Computed values

## NaBaTiBiO6 in F-43m, -0.5% biaxial strain in the (001) plane
GW (G0W0@PBE) results
theoretical smallest direct gap: 2.541 eV

## C4H5N2O3P in P21/c
LDA results
theoretical smallest direct gap: 2.464 eV

## tetragonal scheelite BiVO4 in I41/a
HSE06 results
theoretical smallest direct gap: 3.348 eV
50th-percentile optical transition energy: 6.966 eV

## AgNbWO₆ in P4̄2₁m
GW (G0W0@r2SCAN) results
theoretical smallest direct gap: 3.779 eV
50th-percentile optical transition energy: 7.811 eV

## NaLuO2 in I41/amd
HSE06 results
theoretical smallest direct gap: 5.741 eV

## 1T-HfS₂ in P3̄m1, under uniaxial strain of +1% in the [0001] direction
r²SCAN results
theoretical smallest direct gap: 2.094 eV

## SrPtH4 in Immm, +1.12% shear strain between [001] and [100]
HISS results
theoretical smallest direct gap: 3.318 eV
hole effective mass (harmonic mean over directions): 0.572 m_0
E(ε) − E(0): 0.055 meV/atom
τ_shear: 0.128 GPa

## C₁₄H₄Te₁₂ in P1̄
HSE06+D3(BJ) results
theoretical smallest direct gap: 0.931 eV

## CdTe in R3̄m
PBEsol+D3 results
theoretical smallest direct gap: 0.905 eV
lab value: CdTe (zincblende, F-43m): band gap = 1.49 eV (298 K, direct)

## Zn₂TaN₃ in C2/m
PBEsol results
theoretical smallest direct gap: 0.992 eV

## HfZrSi₂C₄ in P3m1
HSE06 results
theoretical smallest direct gap: 1.509 eV
50th-percentile optical transition energy: 4.783 eV

## SrBa₄Se₄S in Immm
r²SCAN results
theoretical smallest direct gap: 2.543 eV